Computed values

BEEF-vdW run on RbCo3O6 in C2/m, (010) plane strained biaxially by -2% finished: total magnetic moment per atom = 0.20 Bohr magnetons per atom
HSE06 run on Cs2ThCl6 in Fm-3m (remark: doubtful) finished: harmonic average of the effective mass of holes over crystal directions = 2.801 m₀